compound & space group & theory & single-crystal elastic constant C44 [GPa] & single-crystal elastic constant C55 [GPa] & single-crystal elastic constant C66 [GPa] \\
\hline
Y3MnS6 & Cmc21 & r²SCAN & 22.5 & 12.3 & 14.6 \\